Simulation summary

[r2SCAN] NbWTi2C4 (space group R3m): lowest q = 0 optical phonon frequency ν_opt (minus sign if imaginary) = 92.58 cm^-1
[PBEsol] Zn5S4Te (space group P3m1), -3% uniaxial strain along [1-100]: computed energy gap = 0.00 eV
[GFN1-xTB (tight binding)] ordered In0.5Ga0.5P (space group P3m1): mean atomic volume = 24.1 Å³ per atom
[LDA] PbSe2 (space group Pa-3), (111) in-plane biaxial strain of +1.2% (remark: without LO-TO splitting): ω_max(Γ) = 260 cm^-1
[r2SCAN] Ti2CuGe (space group P4/mmm), cell parameters taken from Ti2CuSn: near-Fermi-level density of states (DOS, window half-width ≈ 0.2 eV) = 0.948 states/eV per atom, mean Fermi speed = 2.980 10⁵ m/s
[MEAM (force field)] V4Ni (space group C2/m): mean atomic volume = 13.0 Å³ per atom
[r2SCAN] CaGa2As2 (space group R-3m): C33 = 114.6 GPa, C44 = 41.24 GPa, Poisson's ratio (Hill) = 0.221, polycrystalline longitudinal elastic wave velocity v_l = 5.015 km/s, polycrystalline shear wave velocity = 3.002 km/s, Debye temperature from elastic wave velocities = 347.9 K
[HSE06] ZnBAlS4 (space group I-4): computed direct band gap = 4.116 eV